DFT results

Q: What does PBEsol give for Sc$_{2}$ZnSb$_{4}$ in P-4m2, No. 115 (-0.8% (001) biaxial strain) (remark: doubtful: the k-mesh, or the interpolation on it, may be too coarse)?
A: The density of states within about 0.2 eV of the Fermi level is 0.333 states/eV per atom.